DFT results

compound  space group  method  shortest distance from In to its first shell of neighbours [Å]  longest distance from In to its first shell of neighbours [Å]
In8P6AsSb  Cm, monoclinic  GGA-PBE  2.551  2.814
In4PSb3  Cm  GGA-PBEsol  2.555  2.864
Ni2InSb  P21, monoclinic  GGA-PBE  2.625  3.289
ScCu2InO4  P2/m, monoclinic  GGA-PBE  2.197  2.231
Cu3In2AlO6  C2/m, monoclinic  GGA-PBE  2.185  2.211
In3GaPAs3  Pm  GGA-PBEsol  2.532  2.642
InCu7O4  C2/m, monoclinic  GGA-PBE  2.541  2.541
Ba4InNbO8  C2/m, monoclinic  r²SCAN  2.071  2.222
In6Se7  P21/m, monoclinic  r²SCAN  2.655  3.204
Ag2In2Sn  Cm, monoclinic  GGA-PBEsol  2.920  3.511
YSc3InN5  Cm, monoclinic  GGA-PBEsol  2.259  2.380